Calculated properties

We ran BEEF-vdW on a (10-10) film of CoAuSn4 (about 8 Å thick ({211} on the underlying cubic axes), with Bi for the outermost Sn) (remark: doubtful: a label or description may not fit the structure that was computed) and found that its workfunction is 4.4 eV. We ran r2SCAN meta-GGA on RbYbO2 (R-3m) and found that its density of states within about 0.4 eV of the Fermi energy is 2.184 states/eV per atom. When WMo2Cr (P4/mmm) is calculated with SevenNet-0 (machine-learned potential), the frequency of the lowest Γ-point optical mode (negative values denote imaginary frequencies) is 88.01 1/cm. When FePd2Cu (I4/mmm) is calculated with DFT-LDA (remark: doubtful: it includes the strain energy of another functional's geometry), the formation energy per atom is 0.0 eV atom⁻¹.